clean TiN(100) surface, reaction Ru(tmm)(CO)3 → Ru(tmm)(CO)2* + CO* (Ru(tmm)(CO)3 = tricarbonyl(trimethylenemethane)ruthenium) at a full inhibitor layer of ethanethiol (bound by EtSH → C2H5S* + ½ H2; 5.0 per nm²), less one molecule per cell,, 1.78 nm² periodic slab model | rev-vdW-DF2//r2SCAN+rVV10 (remark: not checked against measurements) | reaction energy from the separated reactants to the adsorbed products: -0.07 eV
the reaction cyclo[CCHCHCH(O)CHCH]* → cyclo[CCCHCH(O)CHCH]* + H* on Mo(110) | optB88-vdW//rev-vdW-DF2 (remark: not checked against measurements) | ΔEr (each adsorbed species calculated separately): -0.56 eV
ring-opening reaction of cyclo[CCH(O)CHCHCH]* to adsorbed CCHCHCHCHO over Rh(211) | RPBE//rev-vdW-DF2 (remark: not checked against measurements) | ΔEr (each adsorbed species calculated separately): -1.10 eV
bare ruthenium(0001), reaction C2H3O2* → CH3* + CO2 at a full inhibitor layer of acetic acid (bound by AcOH → C2H3O2* + ½ H2; 7.6 per nm²), 1.57 nm² periodic slab model | RPBE//r2SCAN+rVV10 (remark: r2SCAN+rVV10 missed its lab check on layers' densities and losses; other bonds change too; the gaseous product is hardly bound there) | heat of reaction at the DFT energy level (ΔE), to adsorbed products: 3.70 eV
*Al(CH₃)Cl₂ → *Al(CH₃)Cl + *Cl over Cu(111) | optB88-vdW//rev-vdW-DF2 (remark: this method puts whole depositions too far uphill) | ΔEr (each adsorbed species calculated separately): 0.26 eV
TiF* → Ti* + F* on Al-terminated Al₃Ti(110) | RPBE//rev-vdW-DF2 (remark: this method puts whole depositions too far uphill) | ΔEr (each adsorbed species calculated separately): 1.05 eV
a-HfO₂ (6.7 OH/nm²), reaction MoCl5 → MoCl4* + Cl* at a full inhibitor layer of ethanol (bound by EtOH + OH* → C2H5O* + H2O; 5.9 per nm²), less one molecule per cell,, 1.19 nm² periodic slab model | HSE06-D3(BJ)//r2SCAN+rVV10 (remark: not checked against measurements; in the adsorbed product the ligand only bridges to the surface; its electronic state is in doubt; one patch of a glass that a learned potential made; other bonds change too) | reaction energy from the separated reactants to the adsorbed products: -0.98 eV
the reaction Mo(N(CH3)2)* + H* → Mo* + HN(CH3)2* on Si-terminated tetragonal MoSi2(112) | optB88-vdW//rev-vdW-DF2 (remark: this method puts whole depositions too far uphill) | ΔEr (each adsorbed species calculated separately): 0.73 eV
hydroxylated monoclinic ZrO₂ (1̄11) surface with a bridging OH density of 4.5 nm⁻², reaction C6H11O* + H2O → C6H12O + OH* at a full inhibitor layer of 3-hexyne (bound by hexyne + H* → C6H11*; 3.0 per nm²), 1.33 nm² periodic slab model | ωB97M-V//r2SCAN+rVV10 (remark: r2SCAN+rVV10 missed its lab check on layers' densities and losses) | reaction energy from the separated reactants to the adsorbed products: -0.21 eV | E(separated products) − E(separated reactants): 0.92 eV | ΔE_rxn (separated reactants → separated products, surface annealed): 0.71 eV | byproduct desorption energy, E_des: 1.13 eV
clean Si(001)-(2×1), reaction AsH2C(CH3)3(g) → AsHC(CH3)3* + H* (dissociative adsorption; AsHC(CH3)3 goes to the Si atom and H to the Ge atom) at neighbouring atoms of two dimers in one row (bare Si and bare Ge), 2.36 nm² simulation cell | HSE06-D3(BJ)//r2SCAN+rVV10 (remark: not checked against measurements; a state with two lone dangling bonds may have a lower, spin-polarized form) | ΔE_rxn from the separated reactants to the product: -2.13 eV
Ir(111) with 3.9 F per nm² on its terrace, etch step *IrF3 + *F → IrF4(g) (the Ir is an adatom, and takes F from the terrace), 1.02 nm² cell | r2SCAN+rVV10 (remark: not checked against measurements) | surface reaction energy before product desorption: 0.50 eV | E(adsorbed product, lowest form found) − E(reactant state): 0.41 eV
amorphous Si3N4 with 4.3 NH2 and 4.3 NH per nm², reaction [C5H7O2]* + MoO2Br2 → Br* + [C5H7O2]MoO2Br at a full inhibitor layer of acetylacetone (enol) (bound by Hacac + NH2* → C5H7O2* + NH3; 3.4 per nm²), 1.16 nm² cell | rev-vdW-DF2//r2SCAN+rVV10 (remark: not checked against measurements; its edge-sharing tetrahedra may be unusually reactive; one patch of a glass that a learned potential made; the slab has a lower form) | reaction energy from the separated reactants to the adsorbed products: -0.61 eV | E(separated products) − E(separated reactants): 0.14 eV